First-principles data

Zr2RuPd (space group P4/mmm), (110) surface, 6.8 Å film | HSE06 | DOS near EF (about ±0.2 eV): 0.575 states/eV per atom
Mg2Sc2Ag3Zn (space group P-4m2), neutral Ag-on-Mg antisite, 32-atom cell | PBEsol | DOS near EF (about ±0.4 eV): 0.589 states/eV per atom
tetragonal YBaSb (space group I4/mmm, #139) | r2SCAN | lattice parameter a: 4.920 angstrom | lattice parameter c: 18.04 angstrom | density: 5.293 g/cm^3 | average nearest-neighbor distance ⟨dNN⟩: 3.381 angstrom | average distance between Sb and its 4 nearest neighbours: 3.256 angstrom
Ba2LaFeO6 (space group Fm-3m) | HSE06 (remark: not the ground state) | ΔHf: -2.43 eV per atom
SbAs2Se6 (space group C2/c), Te substituting for As, 1 in 8 | HSE06 | DOS near EF (about ±0.4 eV): 0.201 states/eV per atom
(101)-oriented tetragonal Co2BaN2 surface (space group I4/mcm, #140), 7.5 Å thick layer | PBEsol | DOS near EF (about ±0.2 eV): 0.495 states/eV per atom
(100)-oriented orthorhombic Ga2InAs2Sb surface (space group Imm2, #44), 6.3 Å thick layer | PBEsol | E_vac − E_CBM: 4.67 eV
rhombohedral Au3Sb2 (space group R-3m, #166), point defect Pb_{Sb}, sublattice concentration 1/14 | optB88-vdW | DOS near EF (about ±0.4 eV): 0.438 states/eV per atom
(0001)-oriented rhombohedral Al3Mo2V2 surface (space group R-3m, #166), 12.3 Å thick layer | SCAN+rVV10 | WF: 4.45 eV
tetragonal Ag3LiBa2Ge4 (space group P-4m2, #115) | PBEsol | ΔHf: -0.34 eV per atom
monoclinic Ac4Se2TeSH4 (space group C2/m, #12) | mTASK | CBM effective mass: 0.38 m₀
trigonal RhYMg (space group P31m, #157) | r2SCAN | DOS near EF (about ±0.4 eV): 0.521 states/eV per atom
monoclinic HfAgCuP2 (space group Cm, #8) | PET-OMat-S (machine-learned potential) | enthalpy of mixing ΔH_mix from the P-3m1 end members Cu2HfP2 and Ag2HfP2: 28.39 meV atom⁻¹
rhombohedral HgCd2Se3 (space group R3, #146) | DD-PBE0+SOC | computed width of the largest electronic gap close to EF: 0.610 eV | computed E_gap (HOMO-LUMO): 0.610 eV
monoclinic Au3CuCo3Sc2 (space group Cm, #8) | BEEF-vdW | DOS near EF (about ±0.4 eV): 0.709 states/eV per atom | spin polarization around the Fermi energy: -32.97 % | maximum local spin moment: 1.421 Bohr magnetons
rhombohedral CdCsN3O6 (space group R3, #146), neutral point defect N_{i}, 33-atom simulation cell | GW (G0W0@r2SCAN) (remark: doubtful) | computed width of the largest electronic gap close to EF: 2.750 eV
monoclinic Mo2NbSe6 (space group Cm, #8) | OFR2 (remark: doubtful: it includes the strain energy of another functional's geometry) | ΔHf: -0.80 eV per atom
FeB-type TiB, point defect Pb_{Ti}, 25% Pb-doped | r2SCAN | lattice parameter a: 6.535 angstrom | b-axis length: 3.107 angstrom | lattice parameter c: 4.795 angstrom | average distance from the dopant site to its 7 nearest neighbors: 2.718 angstrom | per-atom volume change ΔV/V0: 12.90 %
(010)-oriented orthorhombic Cu2BaTe2 surface (space group Pnma, #62), 4.4 Å thick layer | BEEF-vdW (remark: doubtful: it includes the strain energy of another functional's geometry) | surface energy per unit area: 0.38 J/m²
(101)-oriented tetragonal ordered IrIn0.2Ga0.8 surface (space group P4/mmm, #123), 11.8 Å thick layer | LDA (remark: doubtful: it includes the strain energy of another functional's geometry) | surface energy per unit area: 2.56 J/m²
tetragonal SnNiRhLaSb (space group P4/nmm, #129), neutral point defect Rh_{Sn}, 30-atom simulation cell | AM05 | DOS near EF (about ±0.4 eV): 0.730 states/eV per atom
trigonal Cu2AuY3Mg3 (space group P31m, #157), neutral point defect Va_{Cu}, 27-atom simulation cell | r2SCAN | avg. 1NN radial relaxation around the defect (+ outward, − inward): 0.060 angstrom | maximum host-atom displacement Δr_max: 0.099 angstrom
(010)-oriented orthorhombic NiPt6Co2 surface (space group Fmmm, #69), 16.8 Å thick layer | BEEF-vdW | DOS near EF (about ±0.2 eV): 1.013 states/eV per atom | spin polarization around the Fermi energy: -53.74 % | maximum local spin moment: 2.059 Bohr magnetons
triclinic NbMnCdZnO6 (space group P1, #1) | PBEsol | ΔHf: -1.84 eV per atom
WMo2S6 (space group Cm), sheet, 2 layers | HSE06+D3(BJ) | CBM effective mass: 0.35 m₀
HfZrCS (space group R3m), neutral Hf vacancy, 28-atom cell | r2SCAN+SOC | DOS near EF (about ±0.4 eV): 0.321 states/eV per atom
monoclinic Sn3Se4S2 (space group Cm, #8) | r2SCAN+D3(BJ) | hole conductivity effective mass (directional harmonic mean): 0.573 m₀ | enthalpy of mixing ΔH_mix from the R-3m end members SnS2 and SnSe2: 7.881 meV atom⁻¹
(001)-oriented monoclinic Nb2Hf2C3 surface (space group C2/m, #12), 5.3 Å thick layer | HSE06 (remark: doubtful: it includes the strain energy of another functional's geometry) | surface energy per unit area: 2.53 J/m²
CaBiBS4 (space group P-1), neutral Ca interstitial, 28-atom cell | vdW-DF-cx | computed width of the largest electronic gap close to EF: 0.943 eV | computed E_gap (HOMO-LUMO): 0.943 eV
(100)-oriented orthorhombic TlSbO4 surface (space group Cmmm, #65), 10.3 Å thick layer | r2SCAN | WF: 7.13 eV
trigonal MgSrBaH6 (space group P3m1, #156) | TASK | hole conductivity effective mass (directional harmonic mean): 1.085 m₀ | median energy of optical excitations: 8.024 eV
Mn5NiS8 (space group I-4m2), Ti substituting for Mn (6-fold site), 1 in 10 | PBEsol | substitution energy: -1.84 eV